Computed values

At the RPBE on r²SCAN+rVV10 geometries level, an MFM capacitor at V = 0 (film: Pca21 HfO2 (111), both electrodes: Ru (0001)) (6 cation planes thick, hcp Ru strained to fit the film, abrupt single-domain model, polarization counted from cubic fluorite, with 1 O removed for each outermost cation at its top interface, polarized toward the top interface) (remark: not checked against measurements) shows a Φn(top interface) − Φn(stoichiometric top interface) of -0.65 eV. According to r²SCAN+rVV10, an orthorhombic (Pca2_1) Hf0.5Zr0.5O2(001) ferroelectric capacitor with N-terminated TiN(111) electrodes at zero bias (8 cation planes thick, ordered alloy, rock-salt TiN strained to fit the film, abrupt single-domain model, polarization counted from cubic fluorite, with 1 O removed for each outermost cation at its top interface, polarized away from the top interface) (remark: not checked against measurements; an electrode reconstructed in the reference capacitor) has a Φn(top interface) − Φn(stoichiometric top interface) of -0.49 eV. According to LDA on r²SCAN+rVV10 geometries, a shorted capacitor of polar (Pca21) ZrO2 (001) between Ti-ended TiN(111) electrodes (8 cation planes thick, rock-salt TiN strained to fit the film, abrupt single-domain model, polarization counted from cubic fluorite, with 1 O removed for each outermost cation at its top interface, polarized toward the top interface) (remark: not checked against measurements; a band edge is near the Fermi level in r2SCAN+rVV10, so carriers may spill into the film; electrons in the film probably pin an interface's barrier; the film became distorted at an interface; a band edge is near the Fermi level in r2SCAN+rVV10, so carriers may spill into the film in the reference capacitor; electrons in the film probably pin an interface's barrier in the reference capacitor) has a Φn(top interface) − Φn(stoichiometric top interface) of -0.09 eV. According to r²SCAN+rVV10, the Mo(110)/w-Al0.67Sc0.33N(0001)/Mo(110) capacitor in short circuit (8 cation planes thick, ordered alloy with zigzag chains of the rarer cation, bcc Mo strained to fit the film, abrupt single-domain model, with Hf in place of all the outermost cations at its top interface, polarized toward the top interface) (remark: not checked against measurements) has a Φn(top interface) − Φn(stoichiometric top interface) of -0.39 eV.